Simulation summary

compound & system & functional & remark & result \\
\hline
Sr,Ta-codoped polar orthorhombic HfO$_{2}$ (Pca2₁) with 3.12% Sr and 6.25% Ta on the cation sites & stress-free, one quasi-random Hf29Ta2SrO64 cell & HSE06 hybrid DFT & not checked against measurements & calculated band-gap energy (counting any defect levels) 5.3 eV \\
B/Gd co-substituted wurtzite AlN with cation-site fractions of 4.17% B and 4.17% Gd & stress-free, one quasi-random Al44B2Gd2N48 cell, lowest unconstrained path found for polarization reversal in 48 formula units & HSE06 on r2SCAN+rVV10 geometries & 4f levels left out & calculated band-gap energy (at the transition state) 4.8 eV \\